Calculated properties

According to HSE06, Ba₂CuSe₃ (P2₁/c, #14) has a magnetic moment of 0.0 μB/atom.
At the r2SCAN+rVV10 level, Fe₂Ni₂PdAs₄ (Cm, #8) (remark: the magnetic order is undecided) shows a magnetic moment of 0.6 μB/atom.
At the r2SCAN+rVV10 level, HoGaBr₆ (P2₁/c, #14) (remark: 4f moments left out) shows a magnetic moment of 0.0 μB/atom.
At the r2SCAN level, Ca₂CuIn (Amm2, #38) shows a magnetic moment of 0.0 μB/atom.
At the r2SCAN+U level, Cu₅FeSc₄Ga₂O₁₃ (P6̄m2, #187) shows a magnetic moment of 0.0 μB/atom.
According to r2SCAN, CaFeNiP₂ (I4̄m2, #119) has a magnetic moment of 0.0 μB/atom.
At the r2SCAN+U level, ZnNiRuO₄ (P4₁22, #91) shows a magnetic moment of 0.0 μB/atom.
At the r2SCAN level, CoRuSi2 (P21) (remark: the magnetic order is undecided) shows a magnetic moment of 0.0 μB/atom.
At the r2SCAN level, GeSi₃ (C2/m, #12) shows a magnetic moment of 0.0 μB/atom.
At the r2SCAN+rVV10 level, Cd2PF (I41/amd) shows a magnetic moment of 0.0 μB/atom.
At the r2SCAN+rVV10 level, BiTi₂O₆ (C2/c, #15) shows a magnetic moment of 0.0 μB/atom.
According to r2SCAN, CaAlSn₅ (P3̄m1, #164) has a magnetic moment of 0.0 μB/atom.